Calculated properties

Formula; Space group; Theory; V/N [Å^3/atom]
orthorhombic Ca4TeSF4; Cmmm; DFT-r2SCAN; 18